DFT results

At the r²SCAN level, FeOsP₂Rb (I4̄m2) shows a mean Rb Bader volume of 25.4 Å3, a mean Fe Bader volume of 11.4 Å3, a mean Os Bader volume of 19.5 Å3 and a mean P Bader volume of 22.9 Å3.